[r2SCAN ΔSCF on r2SCAN+rVV10 geometries] fully NH-covered TiN(111), with NH on the N sites that continue the bulk lattice, S atom (in CH3O3S, which has no bond to the surface; bonded to 3 O and C) of reacted MeSO3H (split into CH3O3S (with no bond to the surface) and H (on N)), coverage 1.08 × 10¹⁴ cm⁻² (remark: not checked against measurements; an idealized termination; other products may be lower): initial-state part of the S 2p3/2 shift (relative to S bonded to 3 O and C in gaseous MeSO3H, after adding the adsorbate-free surface's work function) = -2.86 eV